We ran PBEsol ΔSCF on r2SCAN+rVV10 geometries on a C atom (bonded to H and 2 C; one of 5 alike) of intact adsorbed MgCp2 on pristine α-Al2O3(0001) (surface coverage 0.73 nm⁻²) (remark: not checked against measurements; partly dissociated, with a bond stretched by over 18%) and found that its ΔBE(C 1s) vs. C bonded to H, 2 C and Mg in MgCp2(g) is -1.06 eV.
We ran r2SCAN ΔSCF on r2SCAN+rVV10 geometries on a C atom (bonded to H and 2 N, and to Mo of the surface) of intact adsorbed imidazole on Mo(110) (clean surface) (surface coverage 0.89 nm⁻²) (remark: not checked against measurements) and found that its core-level C 1s binding-energy shift (relative to C bonded to H and 2 N in gaseous imidazole, after adding the adsorbate-free surface's work function) is -2.13 eV, its initial-state part of the C 1s shift (relative to C bonded to H and 2 N in gaseous imidazole, after adding the adsorbate-free surface's work function) is 1.05 eV and its final-state (screening) part of the C 1s shift (relative to C bonded to H and 2 N in gaseous imidazole, after adding the adsorbate-free surface's work function) is -3.18 eV.
When a C atom (in C8H21HfN2O; bonded to 2 H, N and C; one of 4 alike) of the adsorbed product of the step O-Hf(NEt2)3* + H2O → O-Hf(NEt2)2(OH)* + HNEt2 (earlier: Hf(NEt2)4 binds at O-H and loses NEt2 as HNEt2) on α-cristobalite SiO2(101) slab with single (Q3) silanols at a coverage of 4.9 nm⁻² (surface coverage 0.61 nm⁻²) is calculated with PBEsol ΔSCF on r2SCAN+rVV10 geometries (remark: not checked against measurements; the product may have lower forms), the core-level C 1s binding-energy shift (relative to C bonded to 2 H, N and C in gaseous Hf(NEt2)4) is -0.07 eV.
When a C atom (in C2H5; bonded to 3 H and C; one of 2 alike) of reacted GaEt3 (split into C2H5Ga (on Ru) and 2 × C2H5 (on Ru)) on Ru(0001) (clean surface) (surface coverage 0.99 nm⁻²) is calculated with r2SCAN ΔSCF on r2SCAN+rVV10 geometries (remark: not checked against measurements; other products may be lower), the C 1s BE shift referenced to C with 3 H and one C as bonded neighbours in triethylgallium vapour, after addition of the adsorbate-free substrate's work function is -0.61 eV, the initial-state part of the C 1s shift (relative to C bonded to 3 H and C in gaseous GaEt3, after adding the adsorbate-free surface's work function) is 1.71 eV and the final-state (screening) part of the C 1s shift (relative to C bonded to 3 H and C in gaseous GaEt3, after adding the adsorbate-free surface's work function) is -2.32 eV.
When a C atom (bonded to H and 2 C; one of 5 alike) of intact adsorbed aniline on bare Ge(100) p(2×2) surface with tilted dimers (surface coverage 0.78 nm⁻²) is calculated with PBEsol ΔSCF on r2SCAN+rVV10 geometries (remark: not checked against measurements; less sure, as electrons probably drifted into a level that the hole pulls down), the core-level C 1s binding-energy shift (relative to C bonded to H and 2 C in gaseous aniline, 1.39 and 1.39 Å from its heavy neighbours) is -0.23 eV.
When a C atom (bonded to H, N and 2 C; one of 2 alike) of intact adsorbed SiH3(NiPr2) on hydroxylated m-HfO2(-111) with terminal and bridging OH coverages of 2.3 and 2.3 nm⁻² (surface coverage 0.76 nm⁻²) is calculated with HSE06 ΔSCF on r2SCAN+rVV10 geometries (remark: not checked against measurements), the core-level C 1s binding-energy shift (relative to C bonded to H, N and 2 C in gaseous SiH3(NiPr2)) is -0.83 eV.
When a C atom (bonded to 1 C at 1.66 Å and 3 Si at 1.92 to 1.93 Å; bonded to the added C; 5.8 Å into the 4H-SiC from the interface at the C face (000-1) of 4H-SiC) at C on Si's site (charge 0; 6.4 Å into the 4H-SiC from the interface at the C face (000-1) of 4H-SiC) in a stack of 4H-SiC slab with SiO2-covered polar surfaces is calculated with HSE06 ΔSCF (remark: atoms' shifts narrowly missed their lab check; one small model of the interface), the C 1s core-level shift relative to the same atom in the defect-free structure is 0.69 eV.
We ran HSE06 ΔSCF on r2SCAN+rVV10 geometries on a C atom (in CH4AlO; bonded to 3 H and Al) of the adsorbed product of the step O-AlMe2* + H2O → O-AlMe(OH)* + CH4 (earlier: AlMe3 monomer binds at O-H and loses Me as CH4) on amorphous InGaZnO4 surface at a coverage of 6.9 OH per nm² (surface coverage 0.86 nm⁻²) (remark: not checked against measurements; one small patch, and a learned potential made the glass; the surface is metastable, as it has a lower form; the product may have lower forms) and found that its C 1s core-level shift with respect to C bound to 3 H and Al in gaseous TMA is -1.61 eV.
We ran PBEsol ΔSCF on r2SCAN+rVV10 geometries on a C atom (in C2H5; bonded to 2 H and C, and to Si of the surface) of reacted GaEt3 (split into C4H10Ga (on Si) and C2H5 (on Si)) on bare Si(100), with buckled dimers (p(2×2)) (coverage 0.85 per nm²) (remark: not checked against measurements; other products may be lower) and found that its core-level C 1s binding-energy shift (relative to C bonded to 2 H, C and Ga in gaseous GaEt3) is -0.39 eV.
We ran PBEsol ΔSCF on r2SCAN+rVV10 geometries on a C atom (bonded to 2 H and 2 C; one of 2 alike) of intact adsorbed BuSH on CoSi2(111) without adsorbates, its outer trilayer consisting of one Co plane between two Si planes (surface coverage 0.91 nm⁻²) (remark: not checked against measurements; the hole is probably overscreened in this small cell) and found that its core-level C 1s binding-energy shift (relative to C bonded to 2 H and 2 C in gaseous BuSH, 1.52 and 1.53 Å from its heavy neighbours, after adding the adsorbate-free surface's work function) is -0.75 eV.
When a C atom (bonded to H, 2 C and Ru, and to Ir of the surface) of intact adsorbed Ru(EtCp)2 on Ir(111) (clean surface) (surface coverage 0.98 nm⁻²) is calculated with RPBE ΔSCF on r2SCAN+rVV10 geometries (remark: not checked against measurements; partly dissociated, with a bond stretched by over 18%; at best metastable, as a reacted form is lower), the C 1s XPS chemical shift vs. C bonded to H, 2 C and Ru in the free Ru(EtCp)2 molecule (non-hydrogen neighbours at 1.43, 1.43 and 2.18 Å), after addition of the work function of the adsorbate-free surface is 0.64 eV.
We ran r2SCAN ΔSCF on r2SCAN+rVV10 geometries on a C atom (in C4H4; bonded to H and C, and to 2 W of the surface) of reacted thiophene (split into C4H4 (on W) and S (on W)) on W(110) (clean surface) (surface coverage 0.88 nm⁻²) (remark: not checked against measurements; other products may be lower) and found that its core-level C 1s binding-energy shift (relative to C bonded to H, C and S in gaseous thiophene, after adding the adsorbate-free surface's work function) is -2.96 eV, its initial-state part of the C 1s shift (relative to C bonded to H, C and S in gaseous thiophene, after adding the adsorbate-free surface's work function) is 0.12 eV and its final-state (screening) part of the C 1s shift (relative to C bonded to H, C and S in gaseous thiophene, after adding the adsorbate-free surface's work function) is -3.08 eV.